Computed values

At the PBE level, a (1 1 1) slab of fcc Pd (11.4 Å film) shows a mean distance to the closest neighbouring atom of 2.782 Å, a height difference between the highest and lowest nuclei in the film of 9.093 Å and a minimum interatomic distance of 2.778 Å.
According to PBE+D3(BJ), a 2D sheet of hexagonal TaSe2 in P6_3/mmc (4 layers) has a mean distance to the closest neighbouring atom of 2.596 Å, a z_max − z_min of the atomic positions of 22.45 Å and an avg. interlayer spacing of 6.357 Å.
At the PBE+D3(BJ) level, a 2D sheet of orthorhombic WTe2 (3 layers) shows a mean distance to the closest neighbouring atom of 2.747 Å, a z_max − z_min of the atomic positions of 17.90 Å and an avg. interlayer spacing of 6.860 Å.
According to PBE, a (11-20) slab of trigonal TiNbC in P3m1 (4.6 Å film) has a mean distance to the closest neighbouring atom of 2.049 Å, a height difference between the highest and lowest nuclei in the film of 2.989 Å and a minimum interatomic distance of 2.010 Å.
At the PBE level, the (110) surface of galena (PbS) in Fm-3m (10.6 Å film) shows a mean distance to the closest neighbouring atom of 2.871 Å, a height difference between the highest and lowest nuclei in the film of 8.270 Å and a minimum interatomic distance of 2.831 Å.
At the PBEsol level, a (1 0 0) slab of orthorhombic TiSnO4 in Pmn2_1 (7.7 Å film) shows a mean distance to the closest neighbouring atom of 1.911 Å, a height difference between the highest and lowest nuclei in the film of 6.707 Å and a minimum interatomic distance of 1.785 Å.
At the LDA level, a 2D sheet of MnP2SnSe4S2 shows a mean distance to the closest neighbouring atom of 2.238 Å, a z_max − z_min of the atomic positions of 3.476 Å, an a-axis lattice constant of 6.354 Å, a unit-cell parameter b of 11.16 Å, a nearest-neighbor distance averaged over S atoms of 2.036 Å and a nearest-neighbor distance averaged over Se atoms of 2.210 Å.
According to r2SCAN, a (0 0 1) slab of tetragonal RuIn3 in P4_2/mnm (3.6 Å film) has a mean distance to the closest neighbouring atom of 2.695 Å, a height difference between the highest and lowest nuclei in the film of 3.784 Å and a minimum interatomic distance of 2.347 Å.